DFT results

amorphous Si3N4 with 4.3×10¹⁴ cm⁻² NH2 and 4.3×10¹⁴ cm⁻² NH, reaction N-H* + Hf(NMe2)4 → N-Hf(NMe2)3* + HNMe2 (Hf(NMe2)4 = tetrakis(dimethylamido)hafnium) at a full inhibitor layer of trichloro(propyl)silane (bound by Si(nPr)Cl3 + H* → SiC3H7Cl2* + HCl; 2.6 per nm²), lateral cell area: 1.16 nm² by r²SCAN+rVV10 (remark: an unconfirmed saddle; one patch of a glass that a learned potential made; the slab has a lower form) => minimum reacting H-N separation at the transition state among 4 1.01 Å, reacting H-N distance at the transition state, longest of 4 2.33 Å, TS Hf···N distance, shorter reacting contact 2.20 Å, TS Hf···N distance, longer reacting contact 3.37 Å